Computed values

## Ge6PbSi4Sn (Cm, no. 8)
PBEsol results
mean distance from Sn to its 4 nearest neighbours: 2.627 Å
mean distance from Pb to its 4 nearest neighbours: 2.683 Å

## MoNbSSe3 (P3m1, no. 156), substitutional In on the Mo site (InMo) (next to 6 Se), 1 in 6
optB88-vdW results
remark: doubtful: it includes the strain energy of another functional's geometry
substitution energy: 3.56 eV

## ordered Sc0.5Al0.5N (Pmmn, no. 59), (010)-oriented surface, 8.7 Å film
HSE06 results
electron affinity: 2.26 eV

## BCTi2, film with its surfaces parallel to the (100) planes, about 9 Å thick (on the ordered crystal's own axes), with Hf for the outermost Ti
PBEsol results
work function: 3.31 eV

## Al3Lu (P6_3/mmc, no. 194), substitutional Pb on the Al site (PbAl), 1 in 18
r2SCAN results
substitution energy: 1.12 eV

## ordered Li3Sb0.5As0.5 (R-3m, no. 166), (10-10)-oriented surface, 3.9 Å film
PBEsol results
surface energy: 0.69 J/m²

## molybdenite (MoS2) (P6_3/mmc, no. 194), under +3.6% of biaxial strain in the (0001) plane
PBE+D3(BJ) results
lattice constant a: 3.261 Å
lattice constant c: 11.92 Å
observed: unstrained MoS2 (molybdenite, P63/mmc): a = 3.14, c = 12.3 Å

## HfN2W (P-6m2, no. 187), (11-20)-oriented surface, 4.4 Å film
PBE results
mean distance to the nearest neighbour: 2.103 Å
distance between the film's outermost nuclei: 2.979 Å
shortest distance between two atoms: 2.031 Å

## ordered AgBr0.25Cl0.75 (Pm-3m, no. 221)
r2SCAN results
remark: doubtful: it includes the strain energy of another functional's geometry
energy of mixing from AgBr and AgCl in the Fm-3m structure: 4.482 meV/atom

## phenacite-type Ge3N4, neutral N-site vacancy (VN) (site 2 of 2), 28-atom cell
PBE results
mean outward shift of the defect site's first shell of neighbours: -0.094 Å
largest shift of a host atom: 0.095 Å

## AlAs3Ga2 (P3m1, no. 156)
PBEsol results
energy of formation: -0.35 eV per atom

## CGeSi2 (Pmn2_1, no. 31), (100)-oriented surface, 6.9 Å film
PBEsol results
electron affinity: 4.47 eV

## Be2CsF8Na2Rb (P3, no. 143)
HSE06@PBE results
calculated band gap: 8.40 eV

## Cs2F6MgZn (Fm-3m, no. 225)
PBEsol results
transverse speed of sound in a polycrystal: 2.622 km/s
elastic Debye temperature: 355.7 K

## gamma-CuTi (P4/nmm, no. 129), (001)-oriented surface, 17.5 Å film
PBE results
remark: doubtful: it includes the strain energy of another functional's geometry
surface energy: 2.49 J/m²

## AlGaIn2P4 (Cm, no. 8), (010)-oriented surface, 8.0 Å film
PBEsol results
surface energy: 0.66 J/m²